First-principles data

When a (0001)-oriented hcp Cu surface (t_film = 10.3 Å) is calculated with DFT (PBEsol), the mean nearest-neighbour distance is 2.516 Å, the distance between the top and bottom atomic planes of the slab is 8.227 Å and the minimum nearest-neighbour distance is 2.516 Å.